| compound | space group | system | method | remark | result | experiment |
|---|---|---|---|---|---|---|
| Ruddlesden-Popper barium orthostannate | I4/mmm | Ti atom occupying a Sn lattice site, 1 in 5 | hybrid DFT (HSE06) | - | cell length a 4.119 Å; c-axis length 13.27 Å; average nearest-neighbor distance at the 6-coordinate dopant site 1.984 Å; lattice volume change on a per-atom basis -1.528 % | - |
| Ga2AlN2P | P63mc | - | DFT (LDA) | - | DOS within ~0.4 eV of EF 0.055 states/eV per atom | - |
| Co2CuAl3 | P4/mmm | Mn substituting for Cu, 1 in 4 | BLYP | - | DOS within ~0.4 eV of EF 0.474 states/eV per atom | - |
| BaPt2GeBi | P21/m | (100) slab, 14.3 Å film | hybrid DFT (HSE06) | - | calculated bandgap energy 0.0 eV | - |
| ZnTe | P63mc | (10-10) surface, 11.1 Å film | DFT-PBEsol | - | ionization potential (IP) 5.1 eV | ZnTe (cubic): ionisation energy 5.76 eV (298 K, photoelectric threshold) |
| InAl3P2Sb2 | Cmm2 | Si atom occupying a Sb lattice site, 1 in 8 | hybrid DFT (HSE06) | - | calculated largest eigenvalue gap in the neighborhood of the Fermi level 0.751 eV; calculated electronic gap between occupied and empty levels 0.000 eV | - |
| MgHgZn2Se4 | I-42m | Cu substituting for Zn, 1 in 8 | MACE-MPA-0 (machine-learned potential) | - | substitutional energy 1.2 eV | - |
| YAgAl | P31m | Pb atom occupying an Ag lattice site (next to 6 Al and 3 Y), 1 in 9 | optB86b-vdW | doubtful: it includes the strain energy of another functional's geometry | substitutional energy 0.8 eV | - |
| sodium peroxide | Cmce | (110) slab, 4.3 Å film | r2SCAN+D3(BJ)-ATM | - | surface formation energy 0.7 J m-2 | - |
| Mg4Pt2GaGe | - | (11-20) film, about 11 Å thick (on the ordered crystal's own axes) | WC | doubtful | DOS within ~0.2 eV of EF 0.388 states/eV per atom | - |
| Rh5PdSe8 | F222 | - | DFT (r2SCAN) | - | DOS within ~0.4 eV of EF 0.504 states/eV per atom | - |
| PbFCl-type BaFI | - | - | PBEsol+D3 | - | enthalpy of formation -3.3 eV per atom | - |
| La2YSc | Cm | neutral Sc vacancy, 36-atom cell | DFT (r2SCAN) | - | DOS within ~0.4 eV of EF 1.383 states/eV per atom | - |
| Zn8AuP15 | P1 | - | DFT-PBEsol | - | calculated electronic gap between occupied and empty levels 0.000 eV | - |
| PtV2Te6 | C2/m | nanosheet, 1 layer | r2SCAN+D3(BJ) | - | DOS within ~0.2 eV of EF 0.448 states/eV per atom; spin polarization near the Fermi level 48.79 %; max. atomic spin moment ms 1.729 μ_B | - |
| GaAl4PAs4 | Imm2 | - | DFT (LDA) | - | directional harmonic mean hole mass ⟨1/mh*⟩⁻¹ 0.216 m_0 | - |
| Ta4Ir5Zn | P4/mmm | neutral Zn-site vacancy, 40-atom cell | r2SCAN+SOC | - | DOS within ~0.4 eV of EF 0.741 states/eV per atom | - |
| GaSBr | Pmn21 | nanosheet, 1 layer | DFT (LDA) | - | electron affinity χ 3.9 eV | - |
| NbRu3 | P63/mmc | (0001) slab, 8.7 Å film | HSEsol | doubtful: it includes the strain energy of another functional's geometry | surface formation energy 2.5 J m-2 | - |
| Ti7MoC4 | R3m | neutral Ti interstitial, 24-atom cell, from the pure elements | DFT (LDA) | doubtful: it includes the strain energy of another functional's geometry | energy of formation 3.4 eV | - |
| GdTlS2 | R-3m | P atom occupying a S lattice site, 7.14% P | hybrid DFT (HSE06) | - | calculated largest eigenvalue gap in the neighborhood of the Fermi level 1.312 eV; calculated electronic gap between occupied and empty levels 0.000 eV | - |
| Ba2Au4AlGe3 | P-4m2 | - | vdW-DF3-opt2 | - | DOS within ~0.4 eV of EF 0.455 states/eV per atom | - |
| Ti4NiZn | P4/mmm | - | WC | doubtful: it includes the strain energy of another functional's geometry | enthalpy of formation -0.2 eV per atom | - |
| triclinic copper tungstate | - | (110) slab, 10.3 Å film | DFT (r2SCAN) | not the ground state | electron affinity χ 6.0 eV | - |